DFT results

gray arsenic, -2.4% uniaxial strain parallel to [1-100]
functional: PBE+D3(BJ)
lattice constant a: 3.729 Å
lattice constant c: 10.17 Å
density: 6.001 g/cm³
mean distance to the nearest neighbour: 2.509 Å
shortest distance from As to its first shell of neighbours: 2.509 Å
longest distance from As to its first shell of neighbours: 2.538 Å
experiment: unstrained As (A7, R-3m): density = 5.72 g/cm³ (298 K); unstrained As (α (A7), R-3m): a = 3.76, c = 10.55 Å (hexagonal axes)

TiN (titanium(III) nitride)
functional: LDA
lattice constant a: 4.176 Å
density: 5.641 g/cm³
mean distance to the nearest neighbour: 2.088 Å
experiment: a = 4.239 Å (fcc metal lattice, 298 K), density = 5.4 g/cm³ (face-centred cubic, 298 K)

Mn<sub>6</sub>ZnSn<sub>6</sub> (P6/mmm, no. 191)
functional: GGA-PBE
lattice constant a: 5.452 Å
lattice constant c: 9.038 Å

TaNbCN (Pmm2), -1.2% biaxial strain in the (010) plane
functional: GGA-PBEsol
lattice constant a: 2.817 Å
lattice constant b: 2.997 Å
lattice constant c: 5.098 Å
density: 11.57 g/cm³
mean distance to the nearest neighbour: 2.205 Å
shortest distance from N to its first shell of neighbours: 2.216 Å

ZrTiNbN<sub>3</sub> (I4mm, no. 107), +0.5% biaxial strain parallel to (001)
functional: GGA-PBE
lattice constant a: 3.152 Å
lattice constant c: 13.31 Å
density: 6.882 g/cm³
mean distance to the nearest neighbour: 2.147 Å
shortest distance from Nb to its first shell of neighbours: 2.132 Å
longest distance from Nb to its first shell of neighbours: 2.350 Å

Sr<sub>2</sub>TiMnO<sub>6</sub> (Fm-3m, no. 225)
functional: GGA-PBEsol
remark: not the ground state
lattice constant a: 7.665 Å
density: 5.516 g/cm³
mean distance to the nearest neighbour: 2.058 Å

Zr2Si3C3Sn2 (P3m1), at 6 GPa
functional: r²SCAN
lattice constant a: 3.146 Å
lattice constant c: 18.41 Å
density: 5.682 g/cm³
mean distance to the nearest neighbour: 2.113 Å
shortest distance from Si to its first shell of neighbours: 1.803 Å
longest distance from Si to its first shell of neighbours: 1.925 Å

BaHfCCl (R3m, no. 160)
functional: GGA-PBE
lattice constant a: 3.570 Å
lattice constant c: 22.71 Å
density: 7.217 g/cm³
mean distance to the nearest neighbour: 2.548 Å

MnFe<sub>3</sub> (C2/m, no. 12), +4.5% uniaxial strain parallel to [001]
functional: GGA-PBE
lattice constant a: 4.337 Å
lattice constant b: 2.451 Å
lattice constant c: 8.577 Å
density: 8.180 g/cm³
mean distance to the nearest neighbour: 2.451 Å
shortest distance from Fe to its first shell of neighbours: 2.451 Å

Sr<sub>3</sub>ZrSn<sub>2</sub>O<sub>9</sub> (Cmmm, no. 65)
functional: GGA-PBEsol
lattice constant a: 5.770 Å
lattice constant b: 17.31 Å
lattice constant c: 4.102 Å
density: 5.962 g/cm³
mean distance to the nearest neighbour: 2.195 Å
shortest distance from Sr to its first shell of neighbours: 2.805 Å

Co<sub>4</sub>GeTi (P-6m2, no. 187), external pressure of 5 GPa
functional: GGA-PBE
lattice constant a: 4.015 Å
lattice constant c: 4.938 Å
density: 8.582 g/cm³
mean distance to the nearest neighbour: 2.368 Å
shortest distance from Ge to its first shell of neighbours: 2.318 Å
longest distance from Ge to its first shell of neighbours: 2.626 Å

TiZnGa2 (P4/mmm), +1.5% uniaxial strain along [001]
functional: GGA-PBE
lattice constant a: 3.959 Å
lattice constant c: 3.945 Å
density: 6.787 g/cm³
mean distance to the nearest neighbour: 2.794 Å
shortest distance from Ti to its first shell of neighbours: 2.794 Å
longest distance from Ti to its first shell of neighbours: 2.799 Å

Ni2Cu3Al2 (R3m)
functional: GGA-PBEsol
lattice constant a: 2.629 Å
lattice constant c: 41.78 Å
density: 7.212 g/cm³
mean distance to the nearest neighbour: 2.465 Å
shortest distance from Al to its first shell of neighbours: 2.431 Å
longest distance from Al to its first shell of neighbours: 2.629 Å

LuTaO<sub>4</sub> (lutetium orthotantalate) (P-4m2, no. 115), external pressure of 1.5 GPa
functional: GGA-PBEsol
lattice constant a: 3.521 Å
lattice constant c: 5.207 Å
density: 10.80 g/cm³
mean distance to the nearest neighbour: 2.066 Å
shortest distance from O to its first shell of neighbours: 2.011 Å
longest distance from O to its first shell of neighbours: 2.530 Å
experiment: LuTaO4 (phase not stated) at ambient pressure: density = 9.75 g/cm³

cubic BaF2 (Fm-3m), +0.8% uniaxial strain along [111]
functional: GGA-PBE
remark: doubtful
lattice constant a: 6.245 Å
mean distance to the nearest neighbour: 2.700 Å
shortest distance from Ba to its first shell of neighbours: 2.700 Å
experiment: unstrained BaF2 (Fm-3m): a = 6.19 Å

Fe<sub>5</sub>Co<sub>4</sub>Ni (P4/mmm, no. 123)
functional: GGA-PBEsol
lattice constant a: 2.820 Å
lattice constant c: 13.81 Å
density: 8.678 g/cm³
mean distance to the nearest neighbour: 2.421 Å